Computed values

methylated amorphous SiO2 (a model of SiOCH), with 2.8 Si-CH3 and 1.4 OH per nm², reaction O-[C3H9Si]* + TaCl5 → O-TaCl4* + [C3H9Si]Cl at a full inhibitor layer of (dimethylamino)trimethylsilane (bound by SiMe3(NMe2) + H* → SiC3H9* + C2H7N; 0.7 per nm²), 1.45 nm² cell, gas at 10 Pa
functional: transition-state theory on optB88-vdW//r2SCAN+rVV10
remark: not checked against measurements; one patch of a glass that a learned potential made; the slab may have a lower form; with estimated vibrations
Ea(from adsorbed state, 400 °C) in the Arrhenius rate law: 1.64 eV
log10[k(400 °C)/s⁻¹] for the adsorbed precursor state reacting: -0.1
log kb (base 10, backward reaction, s⁻¹) at 400 °C: -1.2
log10 of the reactive sticking coefficient at 400 °C: -12.6